DFT results

When the reaction RuO4 → RuO3* + O* at a full inhibitor layer of acetylacetone (enol) (bound by Hacac → C5H7O2* + ½ H2; 3.4 per nm²) on clean TiN (100) facet (1.78 nm² surface unit cell, gas-phase pressure of 10 Pa) is calculated with transition-state theory on rev-vdW-DF2//r2SCAN+rVV10 (remark: not checked against measurements; each molecule is taken to wait as the bound ion; from a constrained structure, not a true saddle; its electronic state is in doubt; the adsorbed precursor is ionized, so this holds only at about one per cell; the rate leaves out the wait in a deeper state, so may be far too fast; the top may be a constrained point on the way into the layer; with estimated vibrations), the log10 of the site-normalized net reaction rate in s⁻¹ at 150 °C, with competing channels neglected is -1.5, the log10 of the site-normalized net reaction rate in s⁻¹ at 250 °C, with competing channels neglected is 1.0 and the log10 of the site-normalized net reaction rate in s⁻¹ at 350 °C, with competing channels neglected is 1.8.

We ran PBEsol on wurtzite-structure AlN with 16.7% of its cation sites occupied by Sc ((0001) film, +2% epitaxial strain, one Al40Sc8N48 SQS supercell) (remark: not checked against measurements) and found that its cell length a is 3.251 Å and its c is 4.894 Å.

When the aqueous equilibrium [FeCl3(H2O)2]⁻ ⇌ [FeCl3(OH)]²⁻ + H2O + H⁺ is calculated with ωB97M-V/SMD//B3LYP-D4 with no outer waters and a literature proton hydration energy (remark: this method missed its lab check; the method's mean absolute error on like measurements is 4.1 log units), the acid dissociation constant (pKa) at 25 °C is 9.8 and the standard molar Gibbs energy of reaction at 25 °C is 56.1 kJ/mol.

When Al:Hf0.5Zr0.5O2, monoclinic P21/c, with Al on 6.25% of cation sites, compensating V_O on 1.56% and uncompensated V_O on 1.56% of O sites (cell and ions relaxed to zero stress, single Hf15Zr15Al2O62 SQS cell) is calculated with HSE06 on r2SCAN+rVV10 geometries (remark: not checked against measurements), the calculated E_gap (counting any defect levels) is 1.97 eV.

When the gas-phase dissociation MgCl(SMe) → Mg(SMe) + Cl is calculated with r2SCAN-D4//ωB97X-D3(BJ) (remark: not checked against measurements), the bond strength (BDE, 0 K) is 4.72 eV.

We ran ωB97M-V/SMD//B3LYP-D4 on the aqueous cleavage of the Si-N bond of Si(OH)2-NH in the ring Si(OH)2NH(SiH2NH)2 (a cluster model of silicon nitride) by H3PO4 (3 further explicit waters, etchant at 1 mol/L, associative path) (remark: this method missed its lab check) and found that its E_elec(TS3, Si–N cleavage) − ΣE_elec(isolated reactants) is -61.6 kJ/mol and its electronic energy of the product complex relative to the isolated reactants is -128.7 kJ/mol.

We ran scalar-relativistic LDA on an isolated neutral Xe–Lu atom pair (lowest state identified, atoms colliding head-on, vs. initial relative kinetic energy) (remark: not checked against measurements) and found that its distance of closest approach r_0 at E = 1000 eV is 0.741 Å and its distance of closest approach r_0 at E = 3000 eV is 0.547 Å.

When gaseous ZrCl2⁺ (doublet, cation of: zirconium dichloride) is calculated with ωB97X-D3(BJ), the central atom–ligand distance d(Zr–Cl) is 2.250 Å and the Cl–Zr–Cl interatomic angle is 113 degrees.

When the reaction Rh(CH2CHCHCH2)* + O* → Rh* + CH2CHCHCH2O* on Rh(211) is calculated with harmonic transition-state theory on optB88-vdW//rev-vdW-DF2 (remark: the same calculation in rev-vdW-DF2 missed its lab check on barriers; the saddle is only one stage's, and another may be higher; DFT didn't follow the whole path), the log10 of the forward reaction rate per site in s⁻¹ at unit coverages and 200 °C is -7.0, the log10 of the forward reaction rate per site in s⁻¹ at unit coverages and 300 °C is -3.6, the log10 of the forward reaction rate per site in s⁻¹ at unit coverages and 400 °C is -1.2 and the log10(k_rev/s⁻¹) at 300 °C, per site at unit coverages is 3.7.

When Ca-Hf co-doped wurtzite Al0.67Sc0.33N with 2.08% Ca and 2.08% Hf on the cation sites (zero pressure, single Al30Sc16HfCaN48 SQS realization, uniform (no nucleation or domain walls) switching through the layered hexagonal structure) is calculated with HSE06 on r2SCAN+rVV10 geometries, the calculated E_gap (at the transition state) is 2.89 eV.

We ran HSE06 on F on O's site next to a vacancy of O in monoclinic ZrO2 (P21/c) (in the lowest form on its migration path) (remark: the pair may not be bound; a rival form or path lies close; not checked against measurements) and found that its lowest eigenvalue of the elastic dipole tensor in charge state +3, with the Fermi level at the VBM (positive for lattice expansion) is -7.5 eV, its middle principal elastic dipole moment at charge +3, Fermi level at VBM (sign convention: positive expands the crystal) is 5.5 eV and its most positive principal value of the elastic dipole tensor for charge state +3, Fermi level pinned at the VBM (positive for an expansive defect) is 8.4 eV.

When a Ga atom (bonded to 4 O; 3.36 Å from the defect) at interstitial H (charge -1; as a hydroxyl; nearest metals Zn at 2.5 Å, In at 2.7 Å, Ga at 2.9 Å, In at 3.0 Å and In at 3.0 Å) in amorphous InGaZnO4 generated with a cooling rate of 270 K/ps is calculated with r2SCAN (remark: such values missed their lab check; a learned potential made the glass; it may ionize in a larger cell; metals trap two of the electrons, and in HSE06 such forms are almost never as stable as charge +1; the sign means little, as η is near 1), the ⁷¹Ga C_Q is -11.7 MHz and the EFG tensor asymmetry is 0.93.

When cyclo[C(C(C)(CH2))CCHC(CH2)CHCH]* + O* → cyclo[C(C(C)(CH2))CCC(CH2)CHCH]* + OH* on Ru(10-15) is calculated with RPBE//rev-vdW-DF2 (remark: not checked against measurements), the Δ_rE for separately adsorbed species is 0.16 eV.

When nitrogen at the oxygen position (N_O) in sapphire (alumina) (charge +2, spin 1/2, about C1 symmetry, nucleus: Al with 5 O at 1.83 to 1.96 Å and 1 N at 2.11 Å, 2.11 Å from the atom with the most spin) is calculated with r2SCAN on HSE06 geometries (remark: the isotropic part lacks core polarization), the ²⁷Al isotropic hyperfine coupling constant is -16.1 MHz and the ²⁷Al dipolar hyperfine coupling b (A_∥ = a_iso + 2b) is 2.13 MHz.

When the gas-phase reaction AlMe2(CH2tBu) → AlMe2 + CH2tBu is calculated with r2SCAN-D4//PBE0-D3(BJ) (remark: not checked against measurements), the enthalpy of bond dissociation at 298 K is 301.6 kJ/mol.

When the C(ad) layer on Sc/Si-terminated ScSi(010) (cell edges c < a < b) (periodic surface cell of 1.16 square nanometres) is calculated with r2SCAN+rVV10//rev-vdW-DF2 (remark: not checked against measurements; the surface itself rearranges; lies above a mixture of thinner and denser layers in rev-vdW-DF2), the E_form per adsorbate (mean, 6.9 nm⁻², reference states CH4(g), H2(g)) is 2.31 eV and the E_form per adsorbate (mean, 8.6 nm⁻², reference states CH4(g), H2(g)) is 2.23 eV.